[LDA] MgGa₂SeS₂Te (space group P1): direction-averaged hole mass m_h (harmonic mean) = 0.326 mₑ, E_mix (ref. MgGa₂Se₃Te and MgGa₂S₃Te, both P1) = 0.471 meV atom⁻¹
[vdW-DF] InScO₃ (space group R32) (remark: doubtful: it includes the strain energy of another functional's geometry): heat of formation = -2.74 eV/atom
[PBEsol] ZrNi2Cu (space group I-4m2): θ_D from elastic constants = 400.2 K
[r2SCAN] TaCr2C2N (space group Amm2): computed bandgap energy = 0.00 eV